First-principles data

* Pt3Cu2Al3 (P4mm), neutral Cu-on-Al antisite (next to 6 Al, 4 Cu and 2 Pt), 32-atom cell: HSE D(E) averaged from about 0.4 eV below to about 0.4 eV above EF 0.264 states/eV per atom
* tetragonal Sr2MgAu3Al4 intermetallic (P-4m2), neutral Au-site vacancy (4-fold site), 30-atom supercell, elemental reference states: SevenNet-0 (machine-learned potential) E_form 2.34 eV
* TiNb2Mo3 (Cmm2), (010) surface, 6.8 Å film: DFT-LDA (remark: doubtful: it includes the strain energy of another functional's geometry) γ_surf 2.96 J/m^2
* monoclinic SrCa3Zn intermetallic (Cm), (010) surface plane, film 8.2 angstroms in thickness: HSE12s (remark: doubtful: it includes the strain energy of another functional's geometry) γ_surf 0.51 J/m^2
* monoclinic platinum silver selenide (Pt2AgSe4) (P2/m), neutral Ag-site vacancy, 28-atom supercell, elemental reference states: r²SCAN E_form 0.86 eV
* L12 Rh3Sc, (111) surface plane, film 4.5 angstroms in thickness: OFR2 work function φ 4.43 eV
* cubic ruthenium cobalt gallium germanide (RuCoGaGe) (F-43m), (110) surface plane, film 4.2 angstroms in thickness: GGA-PBEsol work function φ 4.86 eV
* ZrPdSi (Pnma), Y substituting for Zr, 1 in 8: HSE calculated highest occupied to lowest unoccupied eigenvalue gap 0.000 eV